1. CuAl2 (copper dialuminide) (I4/mcm), randomly placed Pt atoms on Cu sites, 9% of Cu sites, equivalent to 2.9 per 100 total lattice sites: PBEsol shortest distance from Pt to the nearest Pt 2.66 Å, shortest distance from Pt to the nearest Cu 2.45 Å, shortest distance from Pt to the nearest Al 2.55 Å, shortest distance from Cu to the nearest Cu 2.31 Å, shortest distance from Cu to the nearest Al 2.52 Å, shortest distance from Al to the nearest Al 2.68 Å